Within HSE06-D3(BJ)//r²SCAN+rVV10, H2 adsorbed on amorphous SiO2 with 4.1 OH per nm², carrying the product of O-H* + Mo(C6H6)2 → O-Mo(C6H6)(C6H6·H)* (1.45 nm² cell) (remark: not checked against measurements; one patch of a glass that a learned potential made; the precursor's own reaction is doubtful; the slab has a lower form) is found to have a molecular adsorption energy (negative if bound) of -0.11 eV.